Ca2 Ga2 O5 (space group Fmmm, #69) by SevenNet-l3i5 (machine-learned potential) -> volume 12.7 Å³/atom
Br4 In1 Na2 Tl1 (space group P2/m, #10), +3% [100] uniaxial strain by LAK -> calculated band gap 2.95 eV
Al2 F8 Ta1 (space group C2/m, #12) by DFT-r2SCAN (remark: doubtful: a missing or small moment may come from starting with too little spin, or none) -> density of states within about 0.4 eV of the Fermi level 0.439 states/eV per atom
As4 Te3 (space group R3̄m, #166), P = 1.5 GPa by r2SCAN+D4 -> volume 25.0 Å³/atom
Sb4 Se3 (space group Pnma, #62), P = 2 GPa by mBJ -> calculated band gap 0.98 eV
Ag2CdZn3Ga2S8 (space group P1) by DFT-HSE06 -> calculated band gap 2.70 eV
Ga1 N6 Sc4 Y1 (space group Pmmm, #47) by vdW-DF3-opt2 -> energy of formation -1.74 eV/atom
Cu1 Te2 Ti6 (space group P6̄2m, #189) by DFT-HSE06 (remark: doubtful: the average over energy may be far from the value at the Fermi level itself, and can even change the other way) -> density of states within about 0.2 eV of the Fermi level 0.366 states/eV per atom
ordered InP₀.₅Sb₀.₅ (space group Pmn2₁, #31) by DFT-r2SCAN -> energy of formation -0.26 eV/atom
Hf1 Zr2 (space group P6̄2m, #189) by DFT-r2SCAN -> density of states within about 0.2 eV of the Fermi level 0.798 states/eV per atom
B4 Mo1 Nb1 V2 (space group Amm2, #38) by PET-MAD-S 1.6 (machine-learned potential) -> bulk modulus 237 GPa
BN (space group F-43m) by rVV10 -> mean lattice thermal conductivity at 300 K 712.3 W/(m K), mean lattice thermal conductivity at 300 K with a single isotope of each element 1530 W/(m K); vs experiment: thermal conductivity = 7.4 W/(cm K) (zinc blende, 300 K, highest experimentally achieved)
La2 Mg2 Pd1 (space group I4/mmm, #139), ε_biax = +3% in the (001) plane, all other strains zero by DFT-PBEsol (remark: without LO-TO splitting) -> top optical phonon 196 cm-1
Cd3 S1 Se1 Te1 (space group Cm, #8) by DFT-HSE06 (remark: doubtful) -> hole mass (harmonic mean over directions) 0.284 m_e
sodium hexafluoroniobate (space group Fm3̄m, #225) by N12 -> lowest optical phonon at the zone centre (negative if imaginary) 28.96 cm⁻¹
NbVW (space group P4/nmm) by DFT-PBEsol -> resistivity times mean free path, ρλ (in the basal plane) 4.986 10⁻¹⁶ Ω m², resistivity times mean free path, ρλ (along c) 9.924 10⁻¹⁶ Ω m², Poisson's ratio (Hill average) 0.394, longitudinal speed of sound in a polycrystal 4.975 km/s, transverse speed of sound in a polycrystal 2.084 km/s, elastic Debye temperature 282.4 K